Within PBE, CuOs$_2$Ta$_5$ (space group I4/mmm) is found to have a density of 17.02 g/cm³, an energy above competing phases of 100 meV/atom, a cohesive energy of 7.81 eV/atom and a states at Fermi level of 0.35 per eV per atom.